Simulation summary

r2SCAN+D3(BJ) gives TaWNb2S8 (P3m1) a mean atomic volume of 19 Å³ per atom.
r2SCAN predicts that K3TaS2Se2 (Fmm2) has a mean atomic volume of 31 Å³ per atom.
PBEsol predicts that Ti3WNi2 (P4/mmm) has a mean atomic volume of 14 Å³ per atom.
PET-OMat-S (machine-learned potential) predicts that ScAu2Sn (P4/mmm) has a mean atomic volume of 20 Å³ per atom.
PET-OMat-S (machine-learned potential) gives RuRh2Pt (I-4m2) (+1% uniaxial strain along [001]) a mean atomic volume of 14 Å³ per atom.
HSE06 predicts that Li2PtIn (F-43m) has a mean atomic volume of 16 Å³ per atom.
TM gives NaRa2O6Cl (Fm-3m) a mean atomic volume of 14 Å³ per atom.
LAK predicts that Ti3InB (Pm-3m) has a mean atomic volume of 17 Å³ per atom.